CePt2 (Fd-3m)
functional: optB88-vdW
cell volume per atom: 19.6 Å^3/atom